| formula | space group | functional | ΔHf [eV atom⁻¹] |
|---|---|---|---|
| Hg3S2Se | No. 160 | r²SCAN+SOC | -0.26 |